First-principles data

PET-OMAD-S (machine-learned potential) gives Ag2 Cd1 S2 Se2 Sn1 (Fmm2) (remark: without LO-TO splitting) a top zone-centre optical mode of 307 1/cm.
r2SCAN+D4+SOC predicts that Ba3 Mg2 S6 Sr1 (Cm) has an atomic volume of 27.1 A^3/atom.
optB88-vdW gives C4 Cd1 N4 Pb1 S4 (C2) (remark: doubtful: it includes the strain energy of another functional's geometry) a ΔHf of 0.01 eV atom⁻¹.
MACE-MPA-0 (machine-learned potential) gives scheelite-type CaMoO4 (biaxial ε∥ = +2%, (110) plane) an elastic strain energy of 3.862 meV atom⁻¹ and a direction-averaged in-plane stress σip (positive for tension) of 2.179 GPa.